Calculated properties

tetragonal In4Sb3Se [I-42m, #121] / r²SCAN+rVV10 / elastic shear modulus 10 GPa / Young's modulus 28 GPa